compound, system, theory, remark, result
a shorted capacitor of wurtzite Al0.67Sc0.33N (0001) between Pt(111) electrodes, "8 cation planes thick, ordered alloy with zigzag chains of the rarer cation, fcc Pt strained to fit the film, abrupt single-domain model, with Al in place of all the outermost cations at its top interface, polarized toward the top interface, planes counted from the interface that the polarization points away from", r²SCAN+rVV10, not checked against measurements, DOS at the Fermi level in cation layer 7 0.012 per eV per cation; DOS at the Fermi level in cation layer 8 0.0074 per eV per cation
wurtzite-type AlN(0001) capacitor with N-terminated HfN(111) electrodes at zero bias, "monodomain film of 8 cation layers, rocksalt HfN electrodes strained to the film lattice, sharp interfaces, layer index increasing along P", r²SCAN+rVV10, not checked against measurements, DOS at the Fermi level in cation layer 7 0.00061 per eV per cation; DOS at the Fermi level in cation layer 8 0.0055 per eV per cation
wurtzite-type Al0.67Sc0.33N(0001) capacitor with Si-terminated NiSi2(111) electrodes at zero bias, "8 cation planes thick, ordered alloy with zigzag chains of the rarer cation, fluorite-type NiSi2 strained to fit the film, abrupt single-domain model, planes counted from the interface that the polarization points away from", r²SCAN+rVV10, not checked against measurements, DOS at the Fermi level in cation layer 7 0.0030 per eV per cation; DOS at the Fermi level in cation layer 8 0.021 per eV per cation
orthorhombic (Pca2_1) Hf0.5Zr0.5O2(001) ferroelectric capacitor with Mo(110) electrodes at zero bias, "8 cation planes thick, ordered alloy, bcc Mo strained to fit the film, abrupt single-domain model, polarization counted from cubic fluorite, polarized from bottom to top, with one O vacancy between cation planes 1 and 2 from the bottom, on a site that is fourfold in the bulk, one per 79 Å², neutral cell, planes counted from the interface that the polarization points away from", r²SCAN+rVV10, not checked against measurements; the defect is spread over several sites, DOS at the Fermi level in cation layer 7 0.0087 per eV per cation; DOS at the Fermi level in cation layer 8 0.17 per eV per cation
a shorted capacitor of wurtzite Al0.67Sc0.33N (0001) between Al(111) electrodes, "8 cation planes thick, ordered alloy with zigzag chains of the rarer cation, fcc Al strained to fit the film, abrupt single-domain model, with 1/3 H added for each outermost cation at its top interface, polarized away from the top interface, planes counted from the interface that the polarization points away from", r²SCAN+rVV10, not checked against measurements; an electrode reconstructed, DOS at the Fermi level in cation layer 7 0.010 per eV per cation; DOS at the Fermi level in cation layer 8 0.065 per eV per cation
polar tetragonal (P4mm) KNbO3(001) slab between the (001) faces of two short-circuited rhodium electrodes, "17 cation planes thick, ending in KO, fcc Rh strained to fit the film, abrupt single-domain model, planes counted from the interface that the polarization points away from", r²SCAN+rVV10, not checked against measurements, DOS at the Fermi level in cation layer 7 2.2e-06 per eV per cation; DOS at the Fermi level in cation layer 8 2.2e-05 per eV per cation; DOS at the Fermi level in cation layer 9 4e-07 per eV per cation; DOS at the Fermi level in cation layer 10 3.5e-05 per eV per cation; DOS at the Fermi level in cation layer 11 1.5e-06 per eV per cation; DOS at the Fermi level in cation layer 12 0.00035 per eV per cation
polar tetragonal (P4mm) BaTiO3(001) slab between the (001) faces of two short-circuited aluminum electrodes, "17 cation planes thick, ending in BaO, fcc Al strained to fit the film, abrupt single-domain model, planes counted from the interface that the polarization points away from", r²SCAN+rVV10, not checked against measurements; an electrode reconstructed, DOS at the Fermi level in cation layer 7 0.0084 per eV per cation; DOS at the Fermi level in cation layer 8 0.81 per eV per cation; DOS at the Fermi level in cation layer 9 0.013 per eV per cation; DOS at the Fermi level in cation layer 10 1.1 per eV per cation; DOS at the Fermi level in cation layer 11 0.015 per eV per cation; DOS at the Fermi level in cation layer 12 1.0 per eV per cation
short-circuited VN(111)/HfO2(001)/VN(111) capacitor with a polar Pca2_1 film and V-terminated electrodes, "8-cation-layer single-domain film, rock-salt VN electrodes strained to match it, atomically abrupt interfaces, polarization relative to the cubic fluorite phase, layers counted from the interface at the tail of the polarization vector", r²SCAN+rVV10, not checked against measurements, DOS at the Fermi level in cation layer 7 0.0086 per eV per cation; DOS at the Fermi level in cation layer 8 0.16 per eV per cation